r2SCAN gives GaFe8 in I4/mmm a volume per atom of 12.0 Å³/atom.
r2SCAN gives CuAcF6 in R-3m a maximum local spin moment of 1.162 μ_B.
TM predicts that a selenium substitutional on tellurium in BiPd2Te3 in P-3m1 (1 out of 18) (remark: doubtful: it includes the strain energy of another functional's geometry) has a substitution energy E_sub of 0.11 eV.
r2SCAN+rVV10 predicts that a manganese substitutional on titanium (3-fold site) in TiWC2 in P31m (1 out of 9) has a substitution energy E_sub of 1.47 eV.